First-principles data

- AlIn3P2As2 [Cm, #8], +2% biaxial (001) strain at constant perpendicular cell length: vdW-DF-C09 hole effective mass (harmonic mean over directions) 0.094 m₀
- TiZrPb2O6 [R3m, #160], biaxially strained by -1% in the (0001) plane: mBJ hole effective mass (harmonic mean over directions) 0.733 m₀
- ceria (CeO2), biaxially strained by -2% in the (111) plane: MS2 (remark: doubtful) hole effective mass (harmonic mean over directions) 1.348 m₀
- HfSi3O8 [P3], on the lattice of GeSi3O8: DFT (PBEsol) hole effective mass (harmonic mean over directions) 2.173 m₀
- beta-Si3N4: revPBE hole effective mass (harmonic mean over directions) 1.046 m₀
- Sn2ZnMgO6 [R3, #146]: r2SCAN meta-GGA hole effective mass (harmonic mean over directions) 2.089 m₀
- Mo3WSeTe7 [P3m1, #156]: r2SCAN+rVV10 hole effective mass (harmonic mean over directions) 1.340 m₀
- Pb3MgO4 [I4mm, #107], biaxially strained by +1.5% in the (001) plane: DFT-LDA (remark: doubtful) hole effective mass (harmonic mean over directions) 4.882 m₀
- In2Sc2YN5 [Imm2, #44]: DFT (PBE) (remark: doubtful) hole effective mass (harmonic mean over directions) 0.403 m₀
- CdZnSeTe [Pm]: PBEsol+D3 hole effective mass (harmonic mean over directions) 0.187 m₀
- InGa2AlO6 [Cm], -3% uniaxial strain along [100]: DFT-LDA hole effective mass (harmonic mean over directions) 2.744 m₀
- NbYO4 [P-4m2, #115]: r2SCAN meta-GGA hole effective mass (harmonic mean over directions) 1.407 m₀
- SnGe3Si12 [Cm, #8], +2.4% biaxial (100) strain at constant perpendicular cell length: DFT (PBEsol) (remark: doubtful: the gap is so narrow that the bands may be inverted) hole effective mass (harmonic mean over directions) 0.181 m₀
- NaLiTa2O6 [R3]: DFT (PBE) hole effective mass (harmonic mean over directions) 2.597 m₀, Hill-averaged shear modulus GH 71.63 GPa, Young's modulus E in the Hill approximation 175.6 GPa, elastic constant C11 204.5 GPa, elastic constant C12 41.05 GPa
- AsB3O6 [C2, #5], +1% axial strain in the [001] direction: r2SCAN meta-GGA hole effective mass (harmonic mean over directions) 3.387 m₀, elastic strain energy 0.379 meV per atom, uniaxial stress σ (positive in tension) 1.676 GPa
- SnZrMg4O8 [P2/m, #10], biaxially strained by +1.5% in the (001) plane: DFT (PBEsol) (remark: doubtful) hole effective mass (harmonic mean over directions) 1.251 m₀
- Nb2LiNaO6 [R3, #146]: rev-vdW-DF2 hole effective mass (harmonic mean over directions) 2.661 m₀
- Al2GaLuO6 [R3, #146]: r2SCAN meta-GGA hole effective mass (harmonic mean over directions) 3.087 m₀
- Ge2N2O [Cmc2_1, #36], +1.2% axial strain in the [001] direction: PBE+D3 (remark: doubtful) hole effective mass (harmonic mean over directions) 1.416 m₀
- TiZr2HfO8 [C222, #21], biaxially strained by +3% in the (001) plane: r2SCAN meta-GGA (remark: doubtful) hole effective mass (harmonic mean over directions) 3.071 m₀
- NaLiSb2F12 [R-3m], -0.8% biaxial strain in the (10-10) plane: DFT (PBE) (remark: doubtful) hole effective mass (harmonic mean over directions) 4.469 m₀
- AlN, two-dimensional crystal: r2SCAN meta-GGA hole effective mass (harmonic mean over directions) 1.484 m₀
- MgPbLi2AsPO8 [P3, #143]: revPBE+D3(BJ) (remark: doubtful) hole effective mass (harmonic mean over directions) 3.946 m₀
- GeSiN2O [P21]: LDA+U (remark: doubtful) hole effective mass (harmonic mean over directions) 1.869 m₀